{"compound": "free-standing (100) slab of polar orthorhombic (Pca21) ZrO2 with 6 cation layers", "system": "polar axis c, 1×2 cell, bare, doped with 2 Y for Zr and 1 O vacancy per 51 Å² cell, dopants in the second cation layer", "method": "PBEsol on r2SCAN+rVV10 geometries", "remark": "the same calculation in r2SCAN+rVV10 missed its lab check; the doped film is only metastable; the doped film is only metastable with the dopants in the middle", "E_seg (vs. film center, negative = favorable) [eV per Y]": -0.123}
{"compound": "unsupported 6-cation-layer Hf0.5Zr0.5O2 (101) slab cleaved from the tetragonal P42/nmc phase", "system": "indexed on a 3.6 × 3.6 × 5.2 Å cell, Hf and Zr in alternate planes, bare, doped with 2 Y for Hf and 1 O vacancy per 45 Å² cell, dopants in the outermost cation layer", "method": "PBEsol on r2SCAN+rVV10 geometries", "remark": "the same calculation in r2SCAN+rVV10 missed its lab check; the doped film is only metastable; the doped film is only metastable with the dopants in the middle", "E_seg (vs. film center, negative = favorable) [eV per Y]": -0.563}
{"compound": "a free-standing (-111) film of 6 cation layers cut from monoclinic (P21/c) HfO2", "system": "bare, doped with 1 Y for Hf and 1 interstitial H per 44 Å² cell, dopants in the outermost cation layer", "method": "r2SCAN on r2SCAN+rVV10 geometries", "remark": "the same calculation in r2SCAN+rVV10 missed its lab check", "E_seg (vs. film center, negative = favorable) [eV per Y]": -1.943}